Computed values

Crystal; Space group; Functional; Calculated band gap [eV]
LiCuZnHfS4; P222; DFT-PBEsol; 1.30